Si dangling bond backed by two C and one N near the nitrided SiO2/4H-SiC(11-20) interface, depth 0.7 Å in 4H-SiC, interface 1; TASK (remark: one site in one model; the same calculation in HSE06 failed its lab check); effective correlation energy U_eff at charge state 0: 1.55 eV
water attack on the SiN_x model cluster Si(NH2)3-NHSi(OH)3 in the aqueous phase with rupture of the Si–N bond, 3 further explicit waters, in pure water, associative path; PBE0-D3(BJ)/SMD//B3LYP-D4 (remark: this method missed its lab check; in ωB97M-V/SMD it lies below a neighboring minimum, so is no barrier from that side); Gibbs free energy of TS3 (H transfer) relative to the separated reactants at 25 °C: 4.8 kJ mol⁻¹; ΔG‡ of TS4 (H transfer) measured from the separated reactants at 25 °C: 4.4 kJ mol⁻¹
a-InGaZnO (In:Ga:Zn = 4:1:1), O atom (bonded to 3 In and 1 Zn; 3.12 Å from the defect) at an O vacancy (charge 0; the missing O was bonded to 4 In; nearest metals In at 1.6 Å, In at 2.0 Å, In at 2.2 Å, In at 2.6 Å and Ga at 3.7 Å); DFT (r2SCAN) (remark: not checked against measurements; a learned potential made the glass; it may ionize in a larger cell; with the core hole its sign may differ); O 1s binding energy shift in the initial-state approximation, relative to the O mean in the pristine film: 0.08 eV; defect-induced initial-state shift in the O 1s binding energy of the same atom: 0.16 eV
amorphous InGaZnO4 quenched at 270 K/ps, O atom (bonded to 2 In, 1 Ga and 1 Zn; 3.48 Å from the defect) at an O vacancy (charge 0; the missing O was bonded to 1 In and 2 Ga; nearest metals Ga at 1.4 Å, Ga at 1.5 Å, In at 2.3 Å, In at 3.3 Å and In at 3.7 Å); DFT (r2SCAN) (remark: such values missed their lab check; a learned potential made the glass; includes a lasting rearrangement of the glass); ¹⁷O quadrupole coupling C_Q (eQV_zz/h): -2.49 MHz; quadrupolar asymmetry: 0.64
cubic ScAl (#221), diffusion of interstitial O, under 1 bar each of H2O and H2, as if the solution stayed dilute and no compound formed; r2SCAN+rVV10 + harmonic transition-state theory on rescaled r2SCAN geometries and vibrations (remark: not checked against measurements; beyond the dilute limit, so only a formal value); base-10 logarithm of the permeability in atoms per meter per second at 100 °C: 25.9; base-10 logarithm of the permeability in atoms per meter per second at 400 °C: 23.6; base-10 logarithm of the permeability in atoms per meter per second at 800 °C: 22.7
diamond cubic silicon (#227), point defect Cu_Si, in its lowest form at each charge; DFT (r2SCAN) (remark: the spin is unsure); lowest of the three principal elastic dipole components, charge -1, Fermi level pinned to the VBM (positive = lattice dilation): -11.1 eV; middle principal elastic dipole moment at charge -1, Fermi level at VBM (sign convention: positive expands the crystal): 1.5 eV; maximum principal elastic dipole, charge -1, EF − E_VBM = 0 (positive for expansion): 1.5 eV
W at the coincidence interface of Mo(110) with N-terminated WC-type TaN(0001), substituting on the most open Mo site, one solute atom per 1.05 nm², matched at 15:14 surface cells, rotated by 0.4°, TaN strained by 1.4% and -0.7%; DFT (r2SCAN) (remark: not checked against measurements; an idealized interface, with no sites tried inside the TaN); segregation energy relative to a substitutional site in bulk Mo (negative = favorable segregation): 0.03 eV
rutile-phase TiO2 containing 2 Sc in place of Ti and 1 vacant O site per 8 formula units, lowest arrangement found, (101) film clamped to the lattice of MoO2, space group P1, the ideal rutile cell's axes, single domain at 0 K and fixed strain; r2SCAN+rVV10 with PBEsol's Born charges and ε∞ (remark: this method missed its lab check; undoped rutile TiO2 comes out much too soft); avg. static dielectric constant κ: 43.4; static relative permittivity along the film normal: 37.5; εa(0): 43.6; total (electronic + ionic) dielectric constant along b: 47.6; static relative permittivity along the c axis: 39.2
cubic RuAl (ruthenium aluminide) (#221), Cr substituting for Al at the (110) antiphase boundary, with a shift of 1/2[1-11], after sliding sideways from the ideal structure; DFT (r2SCAN) (remark: not checked against measurements; the guest's magnetic state differs between sites); segregation energy at the site closest to the fault plane (negative = bound): -0.102 eV
an isolated pair of neutral S and Y atoms, lowest electronic state found, head-on collision, by centre-of-mass energy; scalar-relativistic ωB97M-V (remark: not checked against measurements); r_min at 1000 eV: 0.531 Å; r_min at 3000 eV: 0.3571 Å
reaction of adsorbed HI with adsorbed F to form adsorbed HF and adsorbed I on tungsten (110); RPBE//rev-vdW-DF2; activation energy relative to the separately adsorbed reactants: 0.14 eV
amorphous Si2N2O network, one N2 molecule, at one cell's bottleneck, in a ring of 5 Si, 4 N and 1 O atoms, centred 1.04 Å from the nearest atom of the undisturbed glass, closest contact N to O 2.19 Å; r2SCAN+rVV10 (remark: a learned potential made the glass; for the intact gas, which may also react with the glass); length of the diffusive jump over the energy barrier: 6.2 Å; largest net host-atom displacement for the hop across the barrier: 0.5 Å; single-hop migration barrier from the shallower site (coarser settings): 4.10 eV; migration energy Em for that individual jump from its deeper side, computed with coarser settings: 4.75 eV